Calculated properties

uranium oxide selenide in P4/nmm
functional: r2SCAN
per-atom electron population of the occupied U(6d) states: 1.6
occupied U 6d band centre relative to E_F: -4.11 eV
per-atom electron population of the occupied U(5f) states: 2.8
occupied U 5f band centre relative to E_F: -0.85 eV
per-atom electron population of the occupied O(2p) states: 4.6
occupied O 2p band centre relative to E_F: -5.15 eV

Mg2Ti3O8 in P63mc
functional: r2SCAN
per-atom electron population of the occupied Ti(3d) states: 1.9
DOS-weighted average of E − E_VBM over occupied Ti 3d states: -3.00 eV
per-atom electron population of the occupied O(2p) states: 5.0
DOS-weighted average of E − E_VBM over occupied O 2p states: -2.08 eV

VTaGe in Pnma
functional: r2SCAN
per-atom electron population of the occupied Ge(4p) states: 3.1
occupied Ge 4p band centre relative to E_F: -4.10 eV

AgCr5S8 in P21/m
functional: r2SCAN
per-atom electron population of the occupied Ag(4d) states: 9.8
DOS-weighted average of E − E_VBM over occupied Ag 4d states: -3.14 eV
per-atom electron population of the occupied Cr(3d) states: 4.7
DOS-weighted average of E − E_VBM over occupied Cr 3d states: -2.36 eV
per-atom electron population of the occupied S(3p) states: 4.7
DOS-weighted average of E − E_VBM over occupied S 3p states: -3.20 eV

PdRhNi2Si2 in P4mm
functional: r2SCAN
per-atom electron population of the occupied Si(3p) states: 2.8
occupied Si 3p band centre relative to E_F: -4.59 eV

Rb3AuF8 in P63mc
functional: r2SCAN
per-atom electron population of the occupied Rb(4p) states: 6.0
DOS-weighted average of E − E_VBM over occupied Rb 4p states: -8.11 eV
per-atom electron population of the occupied Au(5d) states: 7.9
DOS-weighted average of E − E_VBM over occupied Au 5d states: -7.26 eV
per-atom electron population of the occupied F(2p) states: 5.6
DOS-weighted average of E − E_VBM over occupied F 2p states: -3.45 eV

Bi2Sc5 in Cmcm
functional: r2SCAN
per-atom electron population of the occupied Sc(3d) states: 1.9
occupied Sc 3d band centre relative to E_F: -1.29 eV
per-atom electron population of the occupied Bi(6s) states: 1.6
occupied Bi 6s band centre relative to E_F: -11.63 eV
per-atom electron population of the occupied Bi(6p) states: 4.0
occupied Bi 6p band centre relative to E_F: -3.26 eV

CoTaLa in P4/nmm
functional: r2SCAN
per-atom electron population of the occupied Co(3d) states: 7.8
occupied Co 3d band centre relative to E_F: -2.04 eV

GaTa3Si in Cmmm
functional: r2SCAN
per-atom electron population of the occupied Ta(5d) states: 4.1
occupied Ta 5d band centre relative to E_F: -2.74 eV
per-atom electron population of the occupied Ga(4s) states: 1.0
occupied Ga 4s band centre relative to E_F: -7.95 eV
per-atom electron population of the occupied Ga(4p) states: 2.4
occupied Ga 4p band centre relative to E_F: -3.77 eV

Pd6SrSi6 in Ibam
functional: r2SCAN
per-atom electron population of the occupied Pd(4d) states: 9.3
occupied Pd 4d band centre relative to E_F: -4.04 eV
per-atom electron population of the occupied Si(3p) states: 2.8
occupied Si 3p band centre relative to E_F: -4.42 eV

GaIn2Ca in P4/mmm
functional: r2SCAN
per-atom electron population of the occupied Ga(4p) states: 2.2
occupied Ga 4p band centre relative to E_F: -2.48 eV

Sn3In2ZnAu4 in P3m1
functional: r2SCAN
per-atom electron population of the occupied Au(5d) states: 9.6
occupied Au 5d band centre relative to E_F: -5.30 eV
per-atom electron population of the occupied Zn(3d) states: 10
occupied Zn 3d band centre relative to E_F: -7.47 eV
per-atom electron population of the occupied In(5s) states: 1.4
occupied In 5s band centre relative to E_F: -5.66 eV

Ti3MgLa2Ca2O12 in P1
functional: r2SCAN
per-atom electron population of the occupied O(2p) states: 5.0
DOS-weighted average of E − E_VBM over occupied O 2p states: -1.94 eV

Pb3NiTm5 in P63/mcm
functional: r2SCAN
per-atom electron population of the occupied Pb(6p) states: 3.1
occupied Pb 6p band centre relative to E_F: -2.36 eV

C14 Os2Sc
functional: r2SCAN
per-atom electron population of the occupied Sc(3d) states: 1.8
occupied Sc 3d band centre relative to E_F: -2.39 eV
per-atom electron population of the occupied Os(5d) states: 6.9
occupied Os 5d band centre relative to E_F: -3.37 eV

SnRu4Sc5 in P4/mmm
functional: r2SCAN
per-atom electron population of the occupied Sc(3d) states: 1.8
occupied Sc 3d band centre relative to E_F: -1.88 eV
per-atom electron population of the occupied Ru(4d) states: 7.5
occupied Ru 4d band centre relative to E_F: -1.77 eV
per-atom electron population of the occupied Sn(5s) states: 1.4
occupied Sn 5s band centre relative to E_F: -7.86 eV

Ir4Fe5 in I4/mmm
functional: r2SCAN
per-atom electron population of the occupied Fe(3d) states: 6.6
occupied Fe 3d band centre relative to E_F: -3.28 eV
per-atom electron population of the occupied Ir(5d) states: 8.0
occupied Ir 5d band centre relative to E_F: -3.62 eV

NpSe2Br2 in C2/m
functional: r2SCAN+rVV10
per-atom electron population of the occupied Np(6d) states: 2.2
per-atom electron population of the occupied Np(5f) states: 4.0
DOS-weighted average of E − E_VBM over occupied Np 5f states: -0.67 eV
per-atom electron population of the occupied Se(4p) states: 4.1
DOS-weighted average of E − E_VBM over occupied Se 4p states: -2.37 eV
per-atom electron population of the occupied Br(4p) states: 5.2

MoW3Te4Se4 in P3m1
functional: r2SCAN+rVV10
per-atom electron population of the occupied W(5d) states: 5.1
DOS-weighted average of E − E_VBM over occupied W 5d states: -2.79 eV
per-atom electron population of the occupied Mo(4d) states: 5.2
DOS-weighted average of E − E_VBM over occupied Mo 4d states: -3.32 eV
per-atom electron population of the occupied Te(5s) states: 1.8
DOS-weighted average of E − E_VBM over occupied Te 5s states: -11.43 eV

CsLuB4H16 in I41/a
functional: r2SCAN
per-atom electron population of the occupied B(2p) states: 2.7
DOS-weighted average of E − E_VBM over occupied B 2p states: -1.05 eV
per-atom electron population of the occupied H(1s) states: 0.9
DOS-weighted average of E − E_VBM over occupied H 1s states: -2.23 eV

Zn9Cu4Ba in I4/mcm
functional: r2SCAN
per-atom electron population of the occupied Ba(5p) states: 6.0
occupied Ba 5p band centre relative to E_F: -13.31 eV
per-atom electron population of the occupied Cu(3d) states: 9.8
occupied Cu 3d band centre relative to E_F: -3.14 eV
per-atom electron population of the occupied Zn(3d) states: 10
occupied Zn 3d band centre relative to E_F: -7.49 eV

YHSe in P-6m2
functional: r2SCAN
per-atom electron population of the occupied Y(4d) states: 2.0
per-atom electron population of the occupied H(1s) states: 1.2
DOS-weighted average of E − E_VBM over occupied H 1s states: -3.27 eV
per-atom electron population of the occupied Se(4p) states: 4.6
DOS-weighted average of E − E_VBM over occupied Se 4p states: -2.50 eV

CaLaGa4 in Immm
functional: r2SCAN
per-atom electron population of the occupied La(5d) states: 2.0
occupied La 5d band centre relative to E_F: -2.06 eV
per-atom electron population of the occupied La(4f) states: 0.1
occupied La 4f band centre relative to E_F: -1.44 eV
per-atom electron population of the occupied Ga(4s) states: 1.0
occupied Ga 4s band centre relative to E_F: -6.74 eV

Ba4Mn3CmO12 in C2/m
functional: r2SCAN+U
occupation number n_5f per Cm atom: 6.9
occupied Cm 5f band center relative to the VBM: -1.83 eV
per-atom electron population of the occupied O(2p) states: 5.0
DOS-weighted average of E − E_VBM over occupied O 2p states: -2.54 eV